evGW@r²SCAN predicts that tetragonal XeF4 in I4/m, No. 87 (external pressure of 4 GPa) has a calculated direct band gap of 8.094 eV.

PET-OMat-S (machine-learned potential) predicts that orthorhombic TaSbO5 in Pmc2_1, No. 26 (remark: doubtful; without LO-TO splitting) has a highest optical phonon frequency at Γ of 959 cm-1.

PBEsol gives monoclinic Au5Sn in P2/m, No. 10 a density ρ of 17.05 g cm⁻³, a mean nearest-neighbour distance of 2.880 Å, an a-axis lattice constant of 4.221 Å, a lattice parameter b of 4.186 Å, a lattice parameter c of 6.405 Å and a ∠(a, c) of the conventional cell of 108.3 deg. Experiment gives Au5Sn (ζ', R32) a density of 16300 kg/m³, or 16.3 g/cm³.

SevenNet-l3i5 (machine-learned potential) gives orthorhombic Ti3MoZn2 in Cmmm, No. 65 a formation energy per atom of -0.21 eV/atom.